O1-nickel dioxide (P-3m1) by LDA (VWN) => theoretical smallest valence-to-conduction band gap at the same k-point 0.972 eV